Simulation summary

bare Cu(111) as against amorphous SiO2 with 4.1 × 10¹⁴ OH/cm², initial uptake of MoCl5 after the inhibitor butylphosphonic acid (100 Pa; a full layer wherever it stays), precursor gas at 10 Pa / transition-state theory on r²SCAN+rVV10 (no better than guessing on published processes) (remark: this method missed its lab check on sticking probabilities; first steps on ideal surfaces, not a film's selectivity; one patch of a glass that a learned potential made; the limits are for a further step that takes 1 s or no time; the slab has a lower form; this approach missed its lab check on selectivity; uptake on Cu(111) is rough; uptake on SiO2 is rough) / lower bound on log10(r_uptake on Cu(111) / r_uptake on SiO2) at 250 °C -23.8 / lower bound on log10(r_uptake on Cu(111) / r_uptake on SiO2) at 400 °C -18.6 / lower bound on log10(r_uptake on Cu(111) / r_uptake on SiO2) at 550 °C -15.1 / upper limit of log10 of the uptake rate on Cu(111) over that on SiO2 at 250 °C -18.3 / upper limit of log10 of the uptake rate on Cu(111) over that on SiO2 at 400 °C -14.2 / upper limit of log10 of the uptake rate on Cu(111) over that on SiO2 at 550 °C -11.6